Simulation summary

β-Si3N4, silicon-vacancy pair (Si_N–V_N), on the N site with 3 Si neighbours at a mean 1.73 Å and the N site with 3 Si neighbours at a mean 1.74 Å, net spin 1 μB at charge +1 and 0 μB at charge 0, in a metastable form at charge +1 by HISS (remark: such values missed their lab check) → vertical emission energy for radiative electron capture at charge state +1 3.53 eV, vertical defect-to-conduction-band transition energy, initial charge 0 5.65 eV, Eem for hole capture at q = 0 (vertical, if radiative) 0.97 eV, vertical photoionisation energy for hole release from charge state +1 3.10 eV
amorphous 5:1:6 indium-gallium-zinc oxide, nearest metal to an H on metal at an O vacancy holding one H (charge +1) by LAK on r2SCAN geometries (remark: such values missed their lab check, which had only other elements; a learned potential made the glass) → mean magnitude of the ¹¹⁵In quadrupolar coupling constant C_Q over 4 sites where that atom is In 301 MHz, smallest ¹¹⁵In NMR quadrupolar coupling magnitude C_Q among 4 sites where the atom in question is indium 196 MHz, upper end of the range of ¹¹⁵In C_Q magnitudes at 4 indium sites 426 MHz, 1σ spread in the magnitude of C_Q(¹¹⁵In) across 4 In sites 110 MHz
amorphous InGaZnO4 of low density (5.24 g/cm³), O atom (neighbours Ga at 1.83 Å (which has 4 O), In at 2.18 Å (5 O), In at 2.19 Å (5 O); 2.42 Å from the defect) at interstitial H (charge 0; as H on metal; nearest metals In at 2.3 Å, Ga at 3.1 Å, In at 3.1 Å, Zn at 3.2 Å and In at 3.2 Å) by LAK on r2SCAN geometries (remark: a learned potential made the glass; this form is never the stable one in HSE06) → ¹⁷O isotropic hfcc -29.3 MHz, oxygen-17 principal hyperfine parameter A of smallest magnitude -12.7 MHz, ¹⁷O HFC tensor principal value of intermediate magnitude -12.8 MHz, ¹⁷O hyperfine principal value (largest in magnitude) -62.3 MHz
H2S on the bare, symmetric-dimer (2×1)-reconstructed diamond(100) surface, coverage 0.99 per nm², reacted: split into SH (on C) and H (on C), 1 S-H bond opened by r2SCAN+rVV10 (remark: this method missed its lab check; other products may be lower) → energy change on reactive adsorption of the gas-phase molecule (negative if exothermic) -3.10 eV
zinc blende Al0.67Sc0.33N with Ga on 50% of the cation sites, stress-free, one quasi-random Ga24Sc16Al8N48 cell by r2SCAN+rVV10 → average Bader charge of Ga 1.61 e, average Bader charge of Sc 1.87 e, average Bader charge of Al 2.48 e, average Bader charge of N -1.85 e
gaseous SiEt(OMe), name: ethyl(methoxo)silicon by ωB97M-V//ωB97X-D3(BJ) → cation energy change on optimisation from the neutral molecule's geometry -0.43 eV
sulfur substituted for aluminum at the coincidence-site-lattice (CSL) interface of NiAl(110) and Ru(0001), substituting on the most compressed Al site, one solute atom per 0.93 nm², matched at 8:15 surface cells, rotated by 30°, Ru strained by -0.2% and -2.2% by r²SCAN (remark: not checked against measurements; an idealized interface, with no sites tried inside the Ru) → solute binding energy relative to a substitutional site in bulk NiAl, negative if bound -0.44 eV
Re (hcp) bicrystal with a (10-11) symmetric tilt boundary, rotation axis [1-210] by r²SCAN (remark: not checked against measurements) → ideal work of separation referenced to relaxed pristine surfaces 6.81 J m-2, bulk W_sep on the GB planes 7.16 J m-2
amorphous 1:3:6 indium-gallium-zinc oxide, O atom (neighbours Ga at 1.89 Å (which has 5 O), Zn at 1.99 Å (4 O), In at 2.13 Å (6 O), In at 2.48 Å (6 O)), defect-free, quenched sample 4, 1 eV broadening, energy scale calibrated to ZnO's measured peak by LAK with a full core hole on r2SCAN geometries (remark: such values missed their lab check; a learned potential made the glass) → leading-edge position of the O K-edge XAS at σ_abs = 0.25 Mb 531.70 eV, O K-edge absorption centroid position in the 528–548 eV window 538.62 eV, 1st peak energy in O K-XANES (of 3 peaks) 533.8 eV, O K-edge absorption peak energy (2nd of 3 peaks) 537.5 eV, energy of the 3rd of 3 peaks in the O K-edge XAS spectrum 540.9 eV
the reaction HMe-amd* → Me-amd* + H* on Si-terminated IrSi(011) (axes b < a < c), HMe-amd: N,N'-dimethylacetamidine, Me-amd: N,N'-dimethylacetamidinate by rev-vdW-DF2 (remark: not checked against measurements) → energy of reaction with all species adsorbed separately -0.25 eV
an O vacancy with added 2 H near the interface of amorphous SiO2 on amorphous InGaZnO4 (model 2), 3.2 Å into the amorphous InGaZnO4 from interface 1 by HSE (remark: one site in one model; one charge is only metastable; the passivant doesn't stay bonded at the defect; the defect moves or rebonds away from this site; includes a wider rearrangement of the stack; an unsure charge correction; its depth differs with its charge; this method missed its lab check) → thermodynamic charge-state transition energy (+4/+3) measured from the valence band top of amorphous InGaZnO4 3.67 eV
first-order saddle point on the gas-phase protolysis pathway from SiHCl3 + HCl to SiCl4 + H2, singlet path by ωB97X-D3(BJ) → H–H bond-forming distance 0.94 Å, H-H Mayer bond order (forming bond) 0.41
gaseous toluene⁺, doublet, cation of: toluene by ωB97X-D3(BJ) → zero-point vibrational energy (ZPVE) 3.461 eV
a-HfO2 with a surface OH coverage of 6.7 per nm², reaction O-H* + Hf(NMe2)4 → O-Hf(NMe2)3* + HNMe2 (Hf(NMe2)4 = tetrakis(dimethylamido)hafnium) at a full inhibitor layer of acetylacetone (enol) (bound by Hacac + OH* → C5H7O2* + H2O; 3.3 per nm²), less one molecule per cell,, 1.19 nm² cell, gas at 10 Pa by transition-state theory on rev-vdW-DF2//r2SCAN+rVV10 (remark: not checked against measurements; a surface atom is drawn up, over an unknown barrier; an unconfirmed saddle; one patch of a glass that a learned potential made; with estimated vibrations) → Ea(from adsorbed state, 250 °C) in the Arrhenius rate law 1.36 eV, decadic logarithm of the rate coefficient in s⁻¹ for reaction out of the adsorbed state at 250 °C -4.3, log10(k_rev/s⁻¹) at 250 °C 5.9, base-10 logarithm of the reactive sticking coefficient, 250 °C -18.5
Si(100)-(2×1), with one H on each dimer atom, etch step (*Si)SiI3 + I(g) → *Si• + SiI4(g) (I• breaking the last Si-Si back bond; once the site has reacted with 2 HI), 1.18 nm² cell by HSE06-D3(BJ)//r2SCAN+rVV10 (remark: this method missed its lab check on barriers; a barrierless path may exist; a lower path may exist; its electronic state is in doubt; other bonds change too; semilocal DFT tends to lower or remove radicals' barriers; without the halogen atom's spin-orbit coupling) → ETS − E_separated reactants 0.82 eV
amorphous HfO2 between TaN(001) electrodes with 4.8 more O per nm², added O atom (bonded to 1 Ta at 1.99 Å and 2 Hf at 2.03 to 2.17 Å; 2.2 Å into the amorphous HfO2 from the electrode's outer plane) at interstitial O (2.2 Å into the amorphous HfO2 from the electrode's outer plane) in a stack by PBEsol ΔSCF on r2SCAN geometries (remark: atoms' shifts narrowly missed their lab check; one small model of the interface; the stack has a lower, rebuilt form; the oxide's binding energies are probably too high) → O 1s BE (vs. EF, calibrated to one measured line) 530.53 eV
SiO2/Si3N4, Si atom (bonded to 3 N at 1.76 to 1.84 Å; 1.4 Å from the defect's centre; 1.3 Å into the amorphous Si3N4 from the interface) at an O vacancy (charge 0; 0.4 Å into the amorphous Si3N4 from the interface) in a stack by PBEsol ΔSCF on HSE06 geometries (remark: atoms' shifts narrowly missed their lab check; one small model of the interface; the frozen core made Si's shifts 12% too large in test molecules) → Si 2p binding energy shift with respect to the same atom without the defect -0.42 eV, initial-state part of the defect-induced Si 2p BE shift (same atom, with vs. without the defect) 0.07 eV, final-state (screening) contribution to the Si 2p binding energy shift relative to the same atom in the defect-free structure -0.49 eV
surface-bound Al(CH3CH(CH2)CH3)I on the (110) facet of Al3Ti terminated by aluminum atoms by optB88-vdW//rev-vdW-DF2 (remark: the same calculation in rev-vdW-DF2 missed its lab check; some starts fell apart, so it may be short-lived) → reaction energy to form it from solid aluminum and gaseous CH4, HI and H2 -0.09 eV
Ga(CH3)3 adsorbed on the clean MgO(100) surface, coverage 0.71 per nm², intact by r2SCAN+rVV10 → shortest interfacial Ga-O bond, adsorbate Ga to substrate O 2.04 Å, maximum change in Ga–C bond length upon adsorption 0.047 Å
the reaction CH3N* → CH3* + N* on N/Ti-terminated TiN(100) by optB88-vdW//rev-vdW-DF2 (remark: the same calculation in rev-vdW-DF2 missed its lab check) → energy barrier for the surface reaction from the adsorbed initial state 2.66 eV
organosilica glass (SiCOH) with Si:CH3 = 3:2 (model composition Si27C18O45H54), one Cl2 molecule, at one cell's lowest site, centred 2.87 Å from the nearest atom of the undisturbed glass, closest contact Cl to O 2.72 Å by rev-vdW-DF2 on r2SCAN+rVV10 geometries (remark: not checked against measurements; the glass is a bond-switching model; for the intact gas, which may also react with the glass) → ΔE_sol (free gas → dissolved state, negative if exothermic) -0.46 eV
gas-phase electron-impact dissociative ionization IrO2Br + e⁻ → Br⁺ + IrO2 + 2e⁻ by PBE0-D3(BJ)//ωB97X-D3(BJ) (remark: not checked against measurements) → 0 K thermochemical limit for the reaction 14.80 eV
Rh(111) with 4.0 F/nm² on the terrace, etch step *RhF + *F → RhF2(g) (the Rh is an adatom, and takes F from the terrace), 0.99 nm² cell by r2SCAN+rVV10 (remark: not checked against measurements; r2SCAN+rVV10's magnetism here may be an artefact; the open-shell product is less sure) → ΔE_des of the gaseous product 3.40 eV
the gas-phase reaction Ge(tfac)2 → Ge(tfac) + tfac, tfac: trifluoroacetylacetonato by a collision-limit estimate on ωB97M-V//PBE0-D3(BJ) (remark: not checked against measurements) → log10(k∞,max/s⁻¹) at 200 °C -16.3, log10(k∞,max/s⁻¹) at 300 °C -9.8, log10(k∞,max/s⁻¹) at 400 °C -5.1